{"compound": "Co4SnP", "space_group": "P-6m2, No. 187", "system": "at a pressure of 4 GPa", "method": "DFT (PBE)", "magnetic moment [μ_B/atom]": 0.20}
{"compound": "MnCoPt2", "space_group": "Pmmm, No. 47", "system": "uniaxially strained by -3.6% along [100]", "method": "DFT-LDA", "magnetic moment [μ_B/atom]": 0.00}
{"compound": "GdFePt", "space_group": "Imma, No. 74", "system": "(001)-plane biaxial strain: +1.2%", "method": "DFT (PBE)", "magnetic moment [μ_B/atom]": 3.08}
{"compound": "Mn3PtRu2Sb3", "space_group": "P3m1, No. 156", "method": "DFT (PBE)", "magnetic moment [μ_B/atom]": 0.99}
{"compound": "Sr2TiRuO6", "space_group": "I4/m, No. 87", "system": "with the lattice vectors of Sr2HfRuO6", "method": "vdW-DF", "magnetic moment [μ_B/atom]": 0.20}
{"compound": "LiFe3F7", "space_group": "C2/c, No. 15", "method": "r2SCAN meta-GGA", "magnetic moment [μ_B/atom]": 0.00}
{"compound": "LaMn2Li3", "space_group": "P6/mmm, No. 191", "method": "WC", "remark": "not the ground state", "magnetic moment [μ_B/atom]": 1.11}
{"compound": "TmYAg2", "space_group": "Fm-3m, No. 225", "system": "(111)-plane biaxial strain: -0.75%", "method": "PW91", "magnetic moment [μ_B/atom]": 0.32}
{"compound": "Mn2Fe3Ni7", "space_group": "Fmmm, No. 69", "system": "(001)-plane biaxial strain: +0.5%", "method": "r2SCAN meta-GGA", "magnetic moment [μ_B/atom]": 1.71}
{"compound": "CaMnSiO5", "space_group": "C2/c, No. 15", "method": "r2SCAN meta-GGA", "magnetic moment [μ_B/atom]": 0.37}
{"compound": "iron palladium (FePd)", "space_group": "R-3m, No. 166", "system": "at a pressure of 1.5 GPa", "method": "r2SCAN meta-GGA", "magnetic moment [μ_B/atom]": 1.64, "experimental value": "FePd (disordered fcc, Fm-3m) at ambient pressure: saturation moment per atom = 1.5 μB (298 K, atomically disordered)"}
{"compound": "CoFe", "space_group": "Imma, No. 74", "method": "DFT (PBE)", "magnetic moment [μ_B/atom]": 2.20, "experimental value": "CoFe (CsCl type (B2), Pm-3m): saturation moment per atom = 2.35 μB (atomically ordered)"}
{"compound": "CdMnAsCl", "space_group": "R3m, No. 160", "system": "(10-10)-plane biaxial strain: +1%", "method": "DFT (PBE)", "remark": "not the ground state", "magnetic moment [μ_B/atom]": 1.15}
{"compound": "IrCo6", "space_group": "Cmcm, No. 63", "method": "DFT (PBE)", "magnetic moment [μ_B/atom]": 1.48}
{"compound": "Ni2PBr", "space_group": "R3m, No. 160", "method": "DFT (PBE)", "magnetic moment [μ_B/atom]": 0.11}
{"compound": "ReMn5Pt2", "space_group": "P4/mmm, No. 123", "system": "(001)-plane biaxial strain: -3%", "method": "DFT (PBE)", "magnetic moment [μ_B/atom]": 0.34}